Simulation summary

* LiLa$_{2}$RuO$_{6}$ in P2$_{1}$/c: r2SCAN meta-GGA elastic constant (C11) 206 GPa, elastic constant (C12) 74.8 GPa, elastic constant (C13) 85.2 GPa, elastic constant (C22) 120 GPa, elastic constant (C23) 68.2 GPa, elastic constant (C33) 203 GPa
* Tb$_{3}$Co$_{3}$Ga in Cmcm: r2SCAN meta-GGA elastic constant (C44) 27.5 GPa, elastic constant (C55) 26.5 GPa, elastic constant (C66) 30.5 GPa